Computed values

iridium monoboride (IrB) (Pnma), (0 0 1)-oriented surface, slab thickness = 8.1 Å; PBEsol; mean distance to the nearest neighbour: 2.085 Å; distance between the film's outermost nuclei: 5.977 Å; shortest distance between two atoms: 2.080 Å